[r2SCAN ΔSCF on r2SCAN+rVV10 geometries] α-cristobalite SiO2(101) surface with 4.9 single silanol groups per nm², O atom (in C6H15HfO3; bonded to C and Hf; one of 2 alike) of the adsorbed product of the step O-Hf(OiPr)3* + H2O → O-Hf(OH)(OiPr)2* + iPrOH (earlier: Hf(OiPr)4 monomer binds at O-H and loses OiPr as iPrOH), surface coverage 0.61 nm⁻² (remark: its lab check passed, but had no case like this; the product may have lower forms): O 1s XPS binding energy referred to the vacuum level of the surface before adsorption and calibrated to a single measured peak = 536.82 eV, XPS chemical shift of O 1s from the substrate component = -1.16 eV, ΔBE_initial(O 1s) vs. substrate peak = -0.55 eV, final-state component of the O 1s CLS (referenced to the substrate line) = -0.61 eV
[harmonic transition-state theory on r2SCAN+rVV10//rev-vdW-DF2] CH3NH2* ⟶ CH2NH2* + H* at the Si-terminated (011) facet of RhSi (MnP structure type, lattice constants b < a < c) (remark: the same calculation in rev-vdW-DF2 missed its lab check on barriers): log10(kf/s⁻¹) at 200 °C = -3.0, log10(kf/s⁻¹) at 300 °C = -0.4, log10(kf/s⁻¹) at 400 °C = 1.5, log10 of the reverse rate constant in s⁻¹ at 300 °C, per site at unit coverages = 4.2, log10 of the reactive sticking probability at 300 °C = -3.6
[transition-state theory on rev-vdW-DF2//r2SCAN+rVV10] a-Al2O3 slab with 7.2 surface OH per nm², imidazole adsorbed, 1.11 nm² slab cell, gas phase at 10 Pa (remark: not checked against measurements; one patch of a glass that a learned potential made; the slab has a lower form): log₁₀ of the equilibrium fractional surface coverage of the undissociated molecule at 250 °C, reactions excluded = -0.3
[CCSD(T)//ωB97X-D3(BJ)] gas-phase dissociative electron attachment e⁻ + InMe3(CO) → InMe2(CO)⁻ + CH3 (remark: not checked against measurements): thermodynamic threshold (T = 0 K) = 1.53 eV
[transition-state theory on r2SCAN+rVV10] pristine Mo(110), reaction SiH3(NiPr2) → SiH2(NiPr2)* + H* (SiH3(NiPr2) = (diisopropylamino)silane) at a full inhibitor layer of butanethiol (bound by BuSH → C4H9S* + ½ H2; 5.9 per nm²), less one molecule per cell,, 1.54 nm² slab cell, gas phase at 10 Pa (remark: not checked against measurements; from a constrained structure, not a true saddle; the top may be a constrained point on the way into the layer; with estimated vibrations): Ea(from adsorbed state, 250 °C) in the Arrhenius rate law = 1.14 eV, lg(A/s⁻¹) for the forward reaction of the adsorbed reactant, T = 250 °C = 12.1, log10 of the forward rate constant from the adsorbed state (s⁻¹) at 250 °C = 1.0, log10 of the reactive uptake coefficient at 250 °C = -13.9
[r²SCAN] cubic AlRh [Pm-3m, no. 221], Ti_{Al} (remark: not checked against measurements): formation energy above that of the most favorable Ti site, at the Rh-rich extreme where the formation energy of a native defect falls to zero = 0.00 eV, formation energy above that of the most favorable Ti site, at the Al-rich extreme where the formation energy of a native defect falls to zero = 0.00 eV, E_f − E_f,min for Ti sites at mid-range chemical potentials = 0.00 eV
[HSE06 + Boltzmann transport with a constant mean free path] hexagonal La7Pt3 [P63mc, no. 186], r2SCAN-optimized geometry (remark: the same calculation in r2SCAN missed its lab check; the mean Hall coefficient's sign depends on the scattering that is assumed): low-field ordinary Hall constant at 295 K for a field applied along the a direction (positive if hole-like) = 7.20 ×10⁻¹⁰ m³/C, low-field ordinary Hall coefficient RH at 295 K for B ∥ c = -17.6 ×10⁻¹⁰ m³/C, directionally averaged low-field Hall coefficient R0 at T = 295 K = -1.07 ×10⁻¹⁰ m³/C
[PBEsol + Boltzmann transport] hexagonal close-packed Ru: ρa(295 K), phonon-limited = 6.50 μΩ-cm, phonon-limited electrical resistivity along c at 295 K = 5.01 μΩ-cm, direction-averaged phonon-limited resistivity at 295 K = 5.92 μΩ-cm
[r²SCAN] Σ11 (332)[1-10] symmetric tilt grain boundary in rock-salt MgO: largest cavity radius, center to nearest nucleus = 2.01 angstrom
[GGA-PBEsol] surface Ti vacancy on Si/Ti-terminated TiSi(010) (FeB structure), unreconstructed (remark: not checked against measurements; this ideal face wouldn't be stable in equilibrium): effective formation energy for the stoichiometric composition of the bulk at 300 °C, relative to that bulk = 0.55 eV
[PBEsol ΔSCF on r2SCAN+rVV10 geometries] hydroxylated (-111) surface of monoclinic HfO2 with 2.3 terminal and 2.3 bridging OH groups per nm², surface O atom (bonded to Hf, and to Si of the adsorbate; accepting an H bond from O; level with the adsorbate-free surface's top heavy atom) beside the adsorbed product of the step O-H* + SiMe2(NMe2)2 → O-SiMe2(NMe2)* + HNMe2, surface coverage 0.76 nm⁻² (remark: its lab check passed, but had no case like this; the product may have lower forms): O 1s XPS binding energy referred to the vacuum level of the surface before adsorption and calibrated to a single measured peak = 535.56 eV, XPS chemical shift of O 1s from the substrate component = 0.21 eV
[r2SCAN-D4/SMD//B3LYP-D4] the aqueous reaction HF + Si(NH2)2(SiH3)(NHSiH3) → SiH3(NH2) + SiF(NH2)2(SiH3), undissociated molecules at 1 mol/L in pure water, no explicit solvent (remark: checked against only a few measurements; the continuum hydrates HF too weakly): Gibbs free energy of reaction at 25 °C = -87.1 kJ mol⁻¹
[r²SCAN] (40-41) twin boundary in WC-type TaN (remark: not checked against measurements; a lower structure may exist): W_sep (work of separation) = 3.59 J/m²
[r2SCAN with semicore states] amorphous In-Ga-Zn oxide (In:Ga:Zn = 5:1:6), In atom (bonded to 6 O at 2.17 to 2.38 Å), defect-free, quenched sample 1 (remark: such values missed their lab check, which had only other elements; a learned potential made the glass): nuclear quadrupole interaction constant C_Q(¹¹⁵In) = -184 MHz
[RPBE on r2SCAN+rVV10 geometries] one Sc atom on free-standing pristine monolayer 1T-PtS2 (remark: the same calculation in r2SCAN+rVV10 missed its lab check): binding energy at the most stable site, relative to the free atom (positive = bound) = 5.35 eV, energy of the transition state for crossing the sheet, with the free atom as zero = -3.09 eV
[HSE06 on r2SCAN geometries] low-density amorphous InGaZnO4 (5.24 g/cm³), Ga atom (bonded to 4 O at 1.79 to 1.89 Å), defect-free, melt-quenched sample 3 (remark: such values missed their lab check; a learned potential made the glass): nuclear quadrupole coupling constant C_Q of ⁷¹Ga = 15.0 MHz